reaction AlH3(N(CH3)3)* → AlH3* + N(CH3)3* on Mo(110) precovered with 10.7 O per nm², slab cell with a surface area of 1.12 nm² | r2SCAN+rVV10//rev-vdW-DF2 (remark: the same calculation in rev-vdW-DF2 missed its lab check on clean surfaces' barriers; the layer has a lower arrangement that the search missed; the layer rearranges into a higher form than its reference, and a lower one may exist; only an estimate, as no saddle converged; further bonds break past the saddle) | transition-state energy relative to the gas-phase reactant: -1.58 eV